LDA run on ZrNi3Be2 (Cmmm, no. 65), (041)-oriented surface, non-spin-polarized finished: work function = 4.37 eV
r2SCAN+rVV10 with HSE06 band edges run on TiS3(001)/Si(111) finished: valence offset (film less substrate) = 0.292 eV